First-principles data

Q: What does r2SCAN on r2SCAN+rVV10 geometries give for one H2O molecule in amorphous Si2N2O (remark: not checked against measurements; a learned potential made the glass; for the intact gas, which may also react with the glass)?
A: The ΔE_sol (free gas → lowest-energy site, negative if exothermic, median over 5 cells) is -0.43 eV.

Q: What does PBE0-D3(BJ) on r2SCAN+rVV10 geometries give for one triplet O2 molecule in amorphous SiO2 (remark: not checked against measurements; a learned potential made the glass; the search can miss sites where the gas takes an electron or reacts)?
A: The ΔE_sol (free gas → lowest-energy site, negative if exothermic, median over 5 cells) is -0.22 eV.

Task: estimate the PBE0-D3(BJ) on r2SCAN+rVV10 geometries result for one triplet O2 molecule in fluorosilicate glass (SiOF) with 7% F (modelled as Si36F8O68) (remark: not checked against measurements; the glass is a bond-switching model; the search can miss sites where the gas takes an electron or reacts).
Answer: ΔE_sol (free gas → lowest-energy site, negative if exothermic, median over 5 cells) -0.21 eV

Task: estimate the rev-vdW-DF2 on r2SCAN+rVV10 geometries result for one CO2 molecule in amorphous SiBCN with 8% H (modelled as Si28B24N54C8H10) (remark: not checked against measurements; the glass is a bond-switching model; for the intact gas, which may also react with the glass).
Answer: ΔE_sol (free gas → lowest-energy site, negative if exothermic, median over 5 cells) -0.49 eV

Task: estimate the rev-vdW-DF2 on r2SCAN+rVV10 geometries result for one He atom in organosilicate glass (SiCOH) with CH3/Si = 2/3 (Si27C18O45H54 model) (remark: not checked against measurements; the glass is a bond-switching model).
Answer: ΔE_sol (free gas → lowest-energy site, negative if exothermic, median over 5 cells) -0.05 eV

Q: What does rev-vdW-DF2 on r2SCAN+rVV10 geometries give for one He atom in amorphous SiCN:H with a hydrogen content of 39 at.% (simulation cell Si36N22C28H54) (remark: not checked against measurements; the glass is a bond-switching model)?
A: The ΔE_sol (free gas → lowest-energy site, negative if exothermic, median over 5 cells) is -0.05 eV.

Task: estimate the rev-vdW-DF2 on r2SCAN+rVV10 geometries result for one He atom in amorphous Zr2Al2O7 (remark: not checked against measurements; a learned potential made the glass).
Answer: ΔE_sol (free gas → lowest-energy site, negative if exothermic, median over 5 cells) 0.25 eV

Q: What does rev-vdW-DF2 on r2SCAN+rVV10 geometries give for one Kr atom in hydrogenated amorphous silicon carbide (SiC:H) with 42% H (modelled as Si40C44H60) (remark: not checked against measurements; the glass is a bond-switching model)?
A: The ΔE_sol (free gas → lowest-energy site, negative if exothermic, median over 5 cells) is 0.25 eV.

Q: What does PBE0-D3(BJ) on r2SCAN+rVV10 geometries give for one Xe atom in amorphous Si4O5N2 (remark: not checked against measurements; a learned potential made the glass)?
A: The ΔE_sol (free gas → lowest-energy site, negative if exothermic, median over 5 cells) is 0.24 eV.

Q: What does r2SCAN on r2SCAN+rVV10 geometries give for one CO2 molecule in phosphorus-doped oxide (PSG) with 1 P per 8 Si (Si32P4O74 cell) (remark: not checked against measurements; the glass is a bond-switching model)?
A: The ΔE_sol (free gas → lowest-energy site, negative if exothermic, median over 5 cells) is -0.18 eV.

Q: What does rev-vdW-DF2 on r2SCAN+rVV10 geometries give for one He atom in amorphous HfAl2O5 network (remark: not checked against measurements; a learned potential made the glass)?
A: The ΔE_sol (free gas → lowest-energy site, negative if exothermic, median over 5 cells) is 0.34 eV.

Task: estimate the r2SCAN on r2SCAN+rVV10 geometries result for one Ar atom in amorphous AlN network (remark: not checked against measurements; a learned potential made the glass; in some cells counted from a lower form of the glass).
Answer: ΔE_sol (free gas → lowest-energy site, negative if exothermic, median over 5 cells) 3.03 eV

Task: estimate the r2SCAN on r2SCAN+rVV10 geometries result for one H2O molecule in amorphous Ta3N5 network (remark: not checked against measurements; a learned potential made the glass; for the intact gas, which may also react with the glass).
Answer: ΔE_sol (free gas → lowest-energy site, negative if exothermic, median over 5 cells) -0.31 eV

Q: What does rev-vdW-DF2 on r2SCAN+rVV10 geometries give for one H2 molecule in a-SiO2 (1 OH per 6 Si, Si36O75H6 supercell) (remark: not checked against measurements; the glass is a bond-switching model)?
A: The ΔE_sol (free gas → lowest-energy site, negative if exothermic, median over 5 cells) is -0.14 eV.

Task: estimate the rev-vdW-DF2 on r2SCAN+rVV10 geometries result for one H2O molecule in amorphous Al2O3 (remark: not checked against measurements; a learned potential made the glass; for the intact gas, which may also react with the glass).
Answer: ΔE_sol (free gas → lowest-energy site, negative if exothermic, median over 5 cells) -0.52 eV

Q: What does r2SCAN+rVV10 give for one Cl2 molecule in OSG network (SiCOH) of composition Si30C10O55H30 with a third as many CH3 groups as silicon atoms (remark: not checked against measurements; the glass is a bond-switching model)?
A: The ΔE_sol (free gas → lowest-energy site, negative if exothermic, median over 5 cells) is -0.51 eV and the ΔE_sol with ZPE (most stable site, relative to the free gas, < 0 if bound, median of 5 cells) is -0.49 eV.